Computed values

compound	case	theory	remark	total spin population on the Hf atoms [electrons]	total spin population on the In atoms [electrons]	total spin population on the O atoms [electrons]	total spin population on the Sn atoms [electrons]
m-hafnia	Sn$_{\mathrm{Hf}}$-In$_{\mathrm{Hf}}$ pair, q = 0, S = 1/2, approximately C1 symmetry	HSE	a lower, rearranged state exists	-0.03	0.00	1.03	0.00